Computed values

formula; space group; method; lattice parameter a [Å]; unit-cell parameter c [Å]
Ni6AgS8; R-3; r2SCAN meta-GGA; 9.049; 10.19